monoclinic YbO2 [C2/m] by r²SCAN -> magnetic moment per atom 0.00 Bohr magnetons per atom
Rb6PuI8 [R-3] by r2SCAN+U -> magnetic moment per atom 0.40 Bohr magnetons per atom